DFT results

formula  space group  system  theory  remark  result
V5W3  Cmmm  -  r2SCAN  -  θD^el 338.2 K
ScMn4Al8  I4/mmm, #139  neutral missing Al atom (14-fold site), 26-atom supercell  PBEsol  doubtful  electronic density of states near the Fermi level (within about 0.4 eV) 0.783 states/eV per atom; near-EF spin polarization -1.24 %; net spin magnetisation per cell 0.471 μ_B; maximum local spin moment 0.765 μ_B
ordered Zr2CTe0.5Se0.5  P-6m2, #187  -  LDA  -  electronic density of states near the Fermi level (within about 0.2 eV) 0.231 states/eV per atom
AgInSe2 (silver indium selenide)  P3m1, #156  (11-20) surface plane, slab thickness = 8.6 Å  LDA  -  electron affinity 5.02 eV
CuSnSb  F-43m, #216  Cd at the Cu position, 1 out of 8  r2SCAN+rVV10  doubtful  substitution energy 0.54 eV
CuIn4  C2/m, #12  neutral C interstitial, 30-atom cell, In-rich growth conditions  HSE06  doubtful: it includes the strain energy of another functional's geometry  energy of formation 3.08 eV
CaAs2  P21/m, #11  S at the As position (site 2 of 2), 1 out of 16  mBJ  -  theoretical occupied-unoccupied gap 0.000 eV
Ag2MnSnS4  I-4, #82  Sb at the Sn position, 1 out of 4  PBEsol  doubtful  net spin magnetisation per cell 0.110 μ_B; maximum local spin moment 3.919 μ_B